First-principles data

a-InGaZnO₄ model prepared by cooling at 3 K/ps, H atom (neighbours Ga at 1.61 Å (which has 3 O), In at 1.99 Å (5 O); nearest O at 2.52 and 2.74 Å) at an O vacancy holding one H (charge +1; as H on metal; the missing O was bonded to 2 In and 1 Ga; nearest metals Ga at 1.8 Å, In at 2.0 Å, In at 2.4 Å, Zn at 3.2 Å and Zn at 3.3 Å); HSE06 on r²SCAN geometries (remark: such values missed their lab check, which had only other elements; a learned potential made the glass); nuclear quadrupole coupling constant C_Q of ²H 0.075 MHz; asymmetry parameter η of the electric field gradient tensor 0.37
reaction in which H₂PO₄⁻ helps water split the Si–N bond of the silicon nitride model fragment SiF₃-N(SiH₃)₂ in an aqueous medium, 3 further explicit waters, etchant at 1 mol/L, associative path; ωB97M-V/SMD//B3LYP-D4 (remark: this method missed its lab check); G(reactant complex) − G(separated reactants) at 25 °C 27.3 kJ/mol; Gibbs free energy difference ΔG at 25 °C of transition state 1 (Si-O formation accompanied by H transfer) with respect to the sum of the isolated reactants 33.6 kJ/mol; Gibbs free energy of the first intermediate (adduct) relative to the separated reactants at 25 °C -20.1 kJ/mol; G(TS2) − ΣG(isolated reactants) for the Si–O bond-forming step at 25 °C 6.3 kJ/mol; relative free energy at 25 °C of the adduct formed as the second intermediate, with the sum of the isolated reactants set to zero -11.6 kJ/mol; ΔG(isolated reactants → TS3) at 25 °C with Si-O bond breaking and H transfer in TS3 21.5 kJ/mol
parallel-aligned WSe₂ bilayer with the top layer shifted halfway from AbA BcB to AbA CaC stacking, under a vertical pressure of 4 GPa, sites lettered from the bottom, anions in capitals; HSE06-D3(BJ) on r²SCAN+rVV10 geometries (remark: not checked against measurements; sensitive to the layer spacing, which this method didn't relax); enthalpy relative to AbA BcB stacking 55.31 meV per unit cell
[11̄00] symmetric tilt grain boundary with boundary plane (112̄8) in hcp Ru; r2SCAN; minimum Ru-Ru distance 2.45 Å